SrIrSi₃ (space group I4mm) by DFT (r2SCAN) => mean atomic volume 18 Å³ per atom
Ag₃MgF₆ (space group P2₁/c) by DFT (r2SCAN) => mean atomic volume 13 Å³ per atom